melt-quenched amorphous InGaZnO4 (quench rate 3 K/ps), O atom (bonded to 1 In and 2 Ga; 3.15 Å from the defect) at an O vacancy holding one H (charge +1; as H on metal; the missing O was bonded to 2 Ga and 1 Zn; nearest metals Ga at 1.7 Å, Zn at 1.8 Å, Ga at 2.1 Å, Zn at 3.6 Å and In at 3.6 Å)
functional: LAK on r²SCAN geometries
remark: such values missed their lab check; a learned potential made the glass; includes a lasting rearrangement of the glass
¹⁷O quadrupole coupling C_Q (eQV_zz/h): 4.50 MHz